DFT results

Cu2 Mo1 O4 [Fddd], conduction-band electrons; r²SCAN + SOC; Seebeck coefficient α for a doping density of 1e+18/cm³ at 900 K: -818 μV/K; Seebeck coefficient α for a doping density of 1e+19/cm³ at 900 K: -624 μV/K; Seebeck coefficient α for a doping density of 1e+20/cm³ at 900 K: -426 μV/K; Seebeck coefficient α for a doping density of 1e+21/cm³ at 900 K: -230 μV/K
CaAlSiN3 [P21], electrons; HSE06 + SOC; Seebeck coefficient α for a doping density of 1e+18/cm³ at 900 K: -656 μV/K; Seebeck coefficient α for a doping density of 1e+19/cm³ at 900 K: -458 μV/K; Seebeck coefficient α for a doping density of 1e+20/cm³ at 900 K: -265 μV/K; Seebeck coefficient α for a doping density of 1e+21/cm³ at 900 K: -115 μV/K